Computed values

crystal; space group; system; theory; remark; result
Ba2RuFeO6; Fm-3m, #225; iron-site iridium (Ir_Fe), 1-in-4 replacement; WC; "not the ground state; doubtful"; highest spin moment of any atom 3.556 μ_B
ordered Hf0.5Zr0.5SnS4; P2/m, #10; -; r2SCAN+rVV10; -; theoretical energy band gap 0.29 eV
monoclinic AgCNS; -; carbon-site boron (B_C), 1-in-8 replacement; HSE06 hybrid DFT; doubtful: it includes the strain energy of another functional's geometry; substitutional energy 1.22 eV
SnGe3Se8; C2; I substituting for Se (site 4 of 4), 1 in 24; r2SCAN meta-GGA; -; "length of lattice vector a 8.490 Å; b-axis lattice constant 9.712 Å; unit-cell edge length c 8.746 Å; ⟨dNN⟩ (dopant site, 2-fold coordination) 2.859 Å; ΔV/V (per-atom volumes) 2.360 %"
La4Bi2AsN2; C2/m, #12; (010) surface plane, 4.2 Å thick layer; GGA-PBEsol; -; work function Φ 2.59 eV
Zr2O; P-3m1, #164; (11-20) surface plane, 6.5 Å thick layer; HSE06 hybrid DFT; -; density of states N(E) averaged over approximately EF ± 0.2 eV 0.509 states/eV per atom
Nb5Ru; Cmmm; -; r2SCAN meta-GGA; -; density of states N(E) averaged over approximately EF ± 0.4 eV 0.805 states/eV per atom
CsTlTeSe2; C2/m, #12; (001) surface plane, 9.0 Å thick layer; MS1; doubtful; work function Φ 3.41 eV